DFT results

CdHgTe2 (space group Cm)
functional: PBE+rVV10L
remark: doubtful: it includes the strain energy of another functional's geometry
E_rel (reference: Cm ordering, 39% unlike pairs): 0.125 meV per atom